Calculated properties

With r²SCAN, we obtain for Mn2TiRuO6 (R3) a ρ_calc of 5.57 g/cm³, an E_hull (compound itself excluded from the hull) of 72 meV/atom, an atomisation energy per atom of 5.59 eV per atom and a Fermi-level density of states of 0.20 per eV per atom.

With r²SCAN, we obtain for Ni₂Ta₅Ge₃ (P2₁/m, no. 11) a ρ_calc of 13.33 g/cm³, an E_hull (compound itself excluded from the hull) of 62 meV/atom, an atomisation energy per atom of 6.43 eV per atom and a Fermi-level density of states of 0.51 per eV per atom.

With r2SCAN+rVV10, we obtain for tetragonal copper manganese arsenide a ρ_calc of 7.22 g/cm³, an atomisation energy per atom of 3.80 eV per atom and a Fermi-level density of states of 0.15 per eV per atom.

With r2SCAN+rVV10, we obtain for NiGeSe₃ (R-3, no. 148) a ρ_calc of 5.80 g/cm³, an E_hull (compound itself excluded from the hull) of 78 meV/atom, an atomisation energy per atom of 3.67 eV per atom and a Fermi-level density of states of 0.35 per eV per atom.

Calculations on Lu2MgO4 (Fd-3m) with r²SCAN yield a ρ_calc of 7.70 g/cm³, an E_hull (compound itself excluded from the hull) of 135 meV/atom and an atomisation energy per atom of 6.58 eV per atom.

Calculations on VCo₂O₅ (P-1, no. 2) with GGA-PBE yield a ρ_calc of 5.52 g/cm³, an E_hull (compound itself excluded from the hull) of 52 meV/atom, an atomisation energy per atom of 5.40 eV per atom and a Fermi-level density of states of 0.41 per eV per atom.

With GGA-PBE, we obtain for Hf₅In₂O₁₃ (P1, no. 1) a ρ_calc of 9.27 g/cm³, an E_hull (compound itself excluded from the hull) of 63 meV/atom and an atomisation energy per atom of 6.79 eV per atom.

Calculations on In₂Po₂Te (R3m, no. 160) with r2SCAN+rVV10 yield a ρ_calc of 7.20 g/cm³, an E_hull (compound itself excluded from the hull) of 34 meV/atom and an atomisation energy per atom of 2.82 eV per atom.

With r²SCAN, we obtain for NbNBr (Pmmn) a ρ_calc of 5.08 g/cm³, an E_hull (compound itself excluded from the hull) of 10 meV/atom, an atomisation energy per atom of 5.34 eV per atom and a Fermi-level density of states of 0.24 per eV per atom.

With r²SCAN, we obtain for Ru₃HfSr₄O₁₂ (P2₁/c, no. 14) a ρ_calc of 6.80 g/cm³, an E_hull (compound itself excluded from the hull) of 1 meV/atom and an atomisation energy per atom of 5.78 eV per atom.

Calculations on V₂PdBr₄Cl₂ (C2/m, no. 12) with r2SCAN+U+rVV10 yield a ρ_calc of 4.53 g/cm³ and an E_hull (compound itself excluded from the hull) of 38 meV/atom.

With r²SCAN, we obtain for NbOsB (Pmma) a ρ_calc of 13.23 g/cm³, an E_hull (compound itself excluded from the hull) of 21 meV/atom, an atomisation energy per atom of 7.48 eV per atom and a Fermi-level density of states of 0.44 per eV per atom.

Calculations on trimanganese carbide (I-4, no. 82) (no spin) with r²SCAN yield a ρ_calc of 8.36 g/cm³, an atomisation energy per atom of 4.00 eV per atom and a Fermi-level density of states of 0.932 per eV per atom. Measurements on Mn3C (Pnma) find a density of 7.53 g/cm³ (X-ray).

Calculations on CuSrGe (P6₃/mmc, no. 194) with r²SCAN yield a ρ_calc of 5.30 g/cm³, an E_hull (compound itself excluded from the hull) of 18 meV/atom, an atomisation energy per atom of 3.65 eV per atom and a Fermi-level density of states of 0.74 per eV per atom.

With r2SCAN+rVV10, we obtain for Fe₂OF₃ (C2/m, no. 12) a ρ_calc of 4.54 g/cm³, an E_hull (compound itself excluded from the hull) of -1 meV/atom, an atomisation energy per atom of 4.84 eV per atom and a Fermi-level density of states of 0.39 per eV per atom.

With r²SCAN, we obtain for Ru₂CeP₂ (I4/mmm, no. 139) a ρ_calc of 8.31 g/cm³, an E_hull (compound itself excluded from the hull) of -22 meV/atom, an atomisation energy per atom of 5.78 eV per atom and a Fermi-level density of states of 0.61 per eV per atom.

With r²SCAN, we obtain for IrMnTe (F-43m, no. 216) a ρ_calc of 10.66 g/cm³, an E_hull (compound itself excluded from the hull) of 183 meV/atom, an atomisation energy per atom of 4.48 eV per atom and a Fermi-level density of states of 0.46 per eV per atom.

With r2SCAN+rVV10, we obtain for Na2BeF4 (R3) a ρ_calc of 1.82 g/cm³, an E_hull (compound itself excluded from the hull) of 126 meV/atom and an atomisation energy per atom of 4.53 eV per atom. As measured, Na2BeF4 (orthorhombic, Pnma) has a density of 2.47 g/cm³ (298 K).

Calculations on Tl₄Ge₃Te₈ (C2, no. 5) with r2SCAN+rVV10 yield a ρ_calc of 6.98 g/cm³, an E_hull (compound itself excluded from the hull) of 11 meV/atom and an atomisation energy per atom of 2.97 eV per atom.

With r2SCAN+D4, we obtain for Bi₃Ir₅Zr₅Sb₂ (Imm2, no. 44) a ρ_calc of 11.70 g/cm³ and an E_hull (compound itself excluded from the hull) of 0 meV/atom.

With r²SCAN, we obtain for Hf₂MnSrO₆ (Pmc2₁, no. 26) a ρ_calc of 7.57 g/cm³, an E_hull (compound itself excluded from the hull) of 54 meV/atom and an atomisation energy per atom of 6.77 eV per atom.

Calculations on Sr3Re2O7 (I4/mmm) with r2SCAN+rVV10 yield a ρ_calc of 7.76 g/cm³, an E_hull (compound itself excluded from the hull) of 52 meV/atom and an atomisation energy per atom of 5.98 eV per atom.

With r2SCAN+rVV10, we obtain for MoVKO₆ (Cm, no. 8) a ρ_calc of 3.66 g/cm³, an E_hull (compound itself excluded from the hull) of 16 meV/atom and an atomisation energy per atom of 5.58 eV per atom.

Calculations on PbPt₂Li₄Si (P-4m2, no. 115) with r²SCAN yield a ρ_calc of 9.25 g/cm³, an atomisation energy per atom of 3.77 eV per atom and a Fermi-level density of states of 0.33 per eV per atom.

Calculations on CuBa₂O₂Cl (P6₃mc, no. 186) with r2SCAN+rVV10 yield a ρ_calc of 4.55 g/cm³, an E_hull (compound itself excluded from the hull) of 30 meV/atom and an atomisation energy per atom of 4.95 eV per atom.

With r²SCAN, we obtain for InNbNi₂ (Fm-3m, no. 225) a ρ_calc of 9.33 g/cm³, an atomisation energy per atom of 4.74 eV per atom and a Fermi-level density of states of 0.54 per eV per atom.

With r2SCAN+rVV10, we obtain for nadorite (PbSbO₂Cl) a ρ_calc of 7.10 g/cm³, an E_hull (compound itself excluded from the hull) of -70 meV/atom and an atomisation energy per atom of 4.09 eV per atom. Experimentally, it has a density of 7.2 g/cm³ (nadorite).

Calculations on InAgK₂F₆ (Fm-3m, no. 225) with r²SCAN yield a ρ_calc of 3.98 g/cm³ and an atomisation energy per atom of 3.80 eV per atom.

With r²SCAN, we obtain for CsRuOBr4 (P42/mmc) a ρ_calc of 3.24 g/cm³, an atomisation energy per atom of 3.11 eV per atom and a Fermi-level density of states of 0.61 per eV per atom.

With HSE, we obtain for Bi₂PtPdLa₂ (P3m1, no. 156) a ρ_calc of 10.58 g/cm³ and an E_hull (compound itself excluded from the hull) of 69 meV/atom.

With r²SCAN, we obtain for NaCu5S6 (R-3m) a ρ_calc of 4.36 g/cm³, an atomisation energy per atom of 3.58 eV per atom and a Fermi-level density of states of 0.30 per eV per atom.

With r²SCAN, we obtain for EuSrSe₄ (P4/nbm, no. 125) a ρ_calc of 5.70 g/cm³, an E_hull (compound itself excluded from the hull) of 29 meV/atom, an atomisation energy per atom of 3.91 eV per atom and a Fermi-level density of states of 0.05 per eV per atom.